Within vdW-DF-C09, MgSnN2 (P3m1) (on the lattice of MgGeN2) (remark: without LO-TO splitting) is found to have an ω_max(Γ) of 744 cm-1.